r2SCAN gives a (001)-oriented Sc4PtGa3 surface (space group Amm2) a specific surface energy of 1.1 J/m2.

r2SCAN+U predicts that YCu3InTc3O12 (space group R-3) has a volumetric mass density of 6.71 g/cc and an E_hull (compound itself excluded from the hull) of 46 meV per atom.

In experiments on CdS (α, wurtzite, P63mc), the formation enthalpy is -34.5 kcal/mol (298 K). r2SCAN+rVV10 gives NaCl-type CdS an enthalpy of formation of -0.7 eV atom⁻¹.

r2SCAN+rVV10 gives MnFeSe2I (space group I-42d) a magnetic moment of 0.0 μB/atom.

r2SCAN gives NdFe10Si2 (space group Immm) a shear modulus of 77 GPa and a Young modulus of 195 GPa.

r2SCAN predicts that Rh5AuC4 (space group C2/m) has an enthalpy of formation of 0.1 eV atom⁻¹.

r2SCAN predicts that Sc2FeRh5B2 (space group P4/mbm) has an enthalpy of formation of -0.8 eV atom⁻¹.

r2SCAN predicts that In3N (space group P3m1) has an atomic volume of 21 Å³/atom.

r2SCAN predicts that V6ZnSn (space group Pmm2) (remark: the magnetic order is undecided) has a maximum on-site magnetic moment of 1.66 Bohr magnetons, a saturation magnetisation μ_0M_s of 0.00 T and a magnitude of the spin polarisation of the Fermi-level density of states of 0.00 %.

r2SCAN gives a (103)-oriented Hf2Si surface (space group Pnma) a WF of 3.8 eV.

r2SCAN+rVV10 gives La3MoAs5 (space group P21/c) an atomic volume of 26 Å³/atom.

r2SCAN+U predicts that Ti2NbO5 (space group P1) has an enthalpy of formation of -3.0 eV atom⁻¹.

derived from the RPA on the volume (on r2SCAN's orbitals) predicts that perovskite BiInO3 (space group Pna21) has a density (RPA) of 8.80 g/cc.

r2SCAN+rVV10 gives ZnAl2TaS6 (space group P2/m) (remark: the magnetic order is undecided) a maximum on-site magnetic moment of 0.18 Bohr magnetons, a saturation magnetisation μ_0M_s of 0.01 T, a magnitude of the spin polarisation of the Fermi-level density of states of 26 % and a ferromagnetic stabilization energy relative to the lowest competing magnetic order of 0.0 meV per magnetic atom.

PBEsol+DMFT at 600 K gives FeNb15O11 (space group P4/mmm) (double counting: following, bands: pbesol, kelvin: 600) a DMFT magnetic-ion character of the band-edge states (lesser of the two edge values, 0 if there is no gap or a broad band defines it) of 0.00 %.

r2SCAN+rVV10 predicts that TiV2S7 (space group P21/m) (remark: the magnetic order is undecided) has a maximum on-site magnetic moment of 1.28 Bohr magnetons, a saturation magnetisation μ_0M_s of 0.13 T, a magnitude of the spin polarisation of the Fermi-level density of states of 97 % and a ferromagnetic stabilization energy relative to the lowest competing magnetic order of 2 meV per magnetic atom.

r2SCAN gives MoGa2Si (space group C2) a volumetric mass density of 6.93 g/cc, an E_hull (compound itself excluded from the hull) of 127 meV per atom, a cohesive energy (E_coh) of 4.15 eV atom⁻¹ and a N(EF) of 0.45 per eV per atom.

r2SCAN gives MgVCrCuZnSn (space group R-3m) a magnetic moment of 0.0 μB/atom.

r2SCAN predicts that Ta4N (space group C2/m) has a volumetric mass density of 15.81 g/cc, an E_hull (compound itself excluded from the hull) of -5 meV per atom, a cohesive energy (E_coh) of 7.95 eV atom⁻¹ and a N(EF) of 0.45 per eV per atom.

In experiments on ZnGeN2 (Pna21), the band gap is 3.4 eV (vapor-liquid-solid grown, photoluminescence). r2SCAN predicts that chalcopyrite ZnGeN2 (no spin) has a calculated band gap of 2.0 eV.

r2SCAN+DMFT at 600 K with a fixed double counting, paramagnetic gives ThCo2Si2 (space group I4/mmm) (double counting: fixed, bands: r2scan, kelvin: 600) a PM-state E_gap (DMFT) of 0.0 eV, a largest long-time local moment (z component, paramagnetic DMFT) of 0.35 Bohr magnetons and a largest instantaneous local magnetic moment along one axis from DMFT of 1.37 Bohr magnetons.

r2SCAN+rVV10 gives AlNbMoO7 (space group P2/c) an enthalpy of formation of -2.7 eV atom⁻¹.

r2SCAN+U gives Co3FeF12 (space group P-1) an atomic volume of 14 Å³/atom.

r2SCAN+rVV10 predicts that PdTiS2 (space group P3m1) has an enthalpy of formation of -1.0 eV atom⁻¹.